First-principles data

| crystal | symmetry | functional | cell volume per atom [A^3/atom] |
|---|---|---|---|
| MnFeTi<sub>2</sub>O<sub>6</sub> | R3 | r²SCAN | 10.5 |